Simulation summary

According to ωB97X-D3(BJ), gaseous AuMe(PF3)⁺ (doublet, cation of: methyl(trifluorophosphine)gold) has a zero-point vibrational energy of 1.205 eV. According to ωB97X-D3(BJ), gaseous ZrMe3 (name: trimethylzirconium) has a zero-point vibrational energy of 2.739 eV. According to ωB97X-D3(BJ), gaseous WF2(OH) (name: difluoro(hydroxo)tungsten) (remark: a ground state's spin is unsure) has a zero-point vibrational energy of 0.469 eV, a lowest vibrational frequency in the harmonic approximation of 145 cm-1 and a highest normal-mode frequency (harmonic) of 3838 cm-1. At the ωB97X-D3(BJ) level, gaseous HfF(NMe2)3 (name: tris(dimethylamido)fluorohafnium) shows a zero-point vibrational energy of 6.730 eV.